Q: What does DFT (PBEsol) give for a neutral Ga vacancy (site 3 of 4) in Ga4Al3As7 (space group Cm) (42-atom cell) (remark: doubtful)?
A: The net spin moment of the cell is 1 μB.

Q: What does DFT (PBE) give for a neutral Hf vacancy in HfSiO4 (space group I41/amd) (36-atom cell) (remark: doubtful)?
A: The net spin moment of the cell is 4 μB.

Task: estimate the DFT (PBEsol) result for a Ge_Al center (site 1 of 5) in rhombohedral Al5As4Sb (space group R3m, no. 160) (1-in-20 replacement) (remark: doubtful: the moment doesn't fit the electron count, so bands are partly filled on this k-mesh).
Answer: net spin moment of the cell 0.557 μB and largest spin moment on one atom 0.084 μB

Task: estimate the DFT (PBE) result for a neutral O interstitial in Cu4O3 (space group I41/amd) (28-atom cell) (remark: doubtful).
Answer: net spin moment of the cell 3.697 μB

Task: estimate the DFT (PBE) result for Sb substituting for Sn (site 2 of 2) in SnSiO4 (space group P2) (1 in 6).
Answer: net spin moment of the cell 0.926 μB and largest spin moment on one atom 0.197 μB

Task: estimate the DFT (PBE) result for a neutral V_Cd center in trigonal Mg2CdZnTe4 (space group P3m1, no. 156) (32-atom simulation cell) (remark: doubtful).
Answer: net spin moment of the cell 0.203 μB and largest spin moment on one atom 0.037 μB

Q: What does DFT (PBE) give for a Ta_Hf center (site 1 of 2) in monoclinic Hf2TiVO8 (space group Pm, no. 6) (1-in-4 replacement)?
A: The net spin moment of the cell is 3 μB and the largest spin moment on one atom is 1.328 μB.

Q: What does r2SCAN+D3(BJ)-ATM give for a neutral V_In center in luzonite-type InGa3As4 (32-atom simulation cell) (remark: doubtful: the moment doesn't fit the electron count, so bands are partly filled on this k-mesh)?
A: The net spin moment of the cell is 1.889 μB and the largest spin moment on one atom is 0.167 μB.